| Crystal | Space group | Case | Theory | Remark | Result |
|---|---|---|---|---|---|
| B2NP | Pmc21 | +3.6% isotropic strain within the (001) plane | r2SCAN | - | energy relative to the unstrained cell 40.44 meV/atom; mean in-plane stress, positive in tension 19.51 GPa |
| ZnTaVO6 | P1 | +3% (001) biaxial strain, out-of-plane dimension fixed | PBEsol | - | energy relative to the unstrained cell 10.05 meV/atom; mean in-plane stress, positive in tension 3.568 GPa |
| Ti2SiC | P4/mmm | +0.5% axial strain in the [100] direction | SevenNet-l3i5 (machine-learned potential) | - | energy relative to the unstrained cell 0.140 meV/atom; uniaxial stress, positive in tension 0.646 GPa |
| cubic CdTe | - | +2% isotropic strain within the (111) plane | WC | - | energy relative to the unstrained cell 5.781 meV/atom; mean in-plane stress, positive in tension 1.418 GPa |
| Rb2Cu2HfS4 | C222 | +3% axial strain in the [001] direction | PBEsol | - | energy relative to the unstrained cell 4.592 meV/atom; uniaxial stress, positive in tension 2.071 GPa |
| InGaAsP | P-4m2 | -1.5% axial strain in the [001] direction | r²SCAN+D3(BJ)-ATM | - | energy relative to the unstrained cell 1.230 meV/atom; uniaxial stress, positive in tension -1.082 GPa |
| InGaAlAs3 | P3m1 | +3% uniaxial strain along [0001] | GFN1-xTB (tight binding) | - | energy relative to the unstrained cell 5.099 meV/atom; uniaxial stress, positive in tension 2.386 GPa |
| ZnCdAt4 | P2221 | +5.4% shear, axes [010] and [001] | LDA | doubtful: it relaxed to a cell whose proportions differ from the given one's by over 8% | energy relative to the unstrained cell 3.969 meV/atom; shear stress 0.607 GPa |
| AlSnTe3 | P-31m | -1% biaxial strain in the (0001) plane | rVV10 | - | energy relative to the unstrained cell 2.026 meV/atom; mean in-plane stress, positive in tension -0.994 GPa |
| TaN | I41md | +2.4% isotropic strain within the (001) plane | SevenNet-l3i5 (machine-learned potential) | - | energy relative to the unstrained cell 27.72 meV/atom; mean in-plane stress, positive in tension 16.37 GPa |
| Bi2Se2IBr | Pm | +2.4% [001] uniaxial strain, lateral dimensions fixed | rVV10 | - | energy relative to the unstrained cell 2.648 meV/atom; uniaxial stress, positive in tension 1.014 GPa |
| RaSrSTe | R3m | +3% axial strain in the [0001] direction | MS-B86bl | - | energy relative to the unstrained cell 4.534 meV/atom; uniaxial stress, positive in tension 1.367 GPa |